HSE06 on r2SCAN geometries predicts that an O atom (bonded to 2 Ga and 1 Zn; 2.60 Å from the defect) at interstitial H (charge -1; as H on metal; nearest metals Ga at 1.7 Å, Zn at 1.8 Å, Ga at 2.5 Å, In at 2.9 Å and In at 3.2 Å) in amorphous InGaZnO4 cooled from the melt at 3 K/ps (remark: such values missed their lab check; a learned potential made the glass; usually not the lowest form at this charge) has an electric quadrupole coupling constant C_Q of the O-17 nucleus of -3.35 MHz.